DFT results

BeAu2GeSe4 in No. 40, same cell size and shape as BeAg2GeSe4 by DFT-r2SCAN -> computed band gap 0.0 eV
Zn$_{3}$HgS$_{2}$Te$_{2}$ in R3m by r²SCANh -> computed band gap 0.3 eV
Sr2UNiO6 in Fm-3m by PBEsol0 -> computed band gap 3.7 eV
MgAg$_{2}$SiO$_{4}$ in I-4, pressurized to 8 GPa by DD-RSH-CAM -> computed band gap 3.8 eV
Nb2WReS8 in Pmm2 by DFT-r2SCAN -> computed band gap 0.0 eV
CdMgSe$_{2}$ in P3m1 by DFT-PBEsol -> computed band gap 1.3 eV
InAg$_{2}$AsS$_{4}$ in I-4 by MS2 -> computed band gap 1.2 eV
HfGe$_{2}$SiO$_{8}$ in Pmmn by TPSS -> computed band gap 2.2 eV
Nb2PdSe4 in C2/m by DFT-HSE06 -> computed band gap 0.0 eV
B2Al3As4Sb in Imm2 by revPBE0 -> computed band gap 1.6 eV
Cu$_{5}$Ru in P4/mmm by DFT-PBEsol -> computed band gap 0.0 eV
TaLaCa$_{2}$O$_{6}$ in R-3 by DFT-HSE06 -> computed band gap 5.4 eV
Pb2Hf2ZrO8 in C2/m, at 10 GPa by DFT-HSE06 -> computed band gap 4.4 eV
BiNiNO in P4/nmm by DFT-HSE06 -> computed band gap 0.0 eV
MoCo in Pnma by DFT-HSE06 -> computed band gap 0.0 eV
HfTi2CrC4 in C2/m by r²SCAN+rVV10 -> computed band gap 0.0 eV